First-principles data

ZrPdAl [P63/mmc] by SCAN+rVV10 → V/N 17 Å^3/atom
Cd3Cl4HgTl4 [I-42m], +2.4% isotropic strain within the (001) plane by r2SCAN meta-GGA → cell length a 6.314 angstrom, c lattice constant 18.38 angstrom, ρ_calc 6.786 g/cm3, mean distance to the closest neighbouring atom 3.049 angstrom, shortest Hg–X distance (X in the first shell) 3.157 angstrom, d_max from Hg to its first coordination shell 3.157 angstrom
AlCdPSe [R3m] by mBJ → electron band mass 0.19 m_e
B3 beryllium monosulfide, [110] axis strained uniaxially by +2% by r2SCAN meta-GGA (remark: without LO-TO splitting) → highest-frequency Γ mode without LO–TO splitting 556 cm⁻¹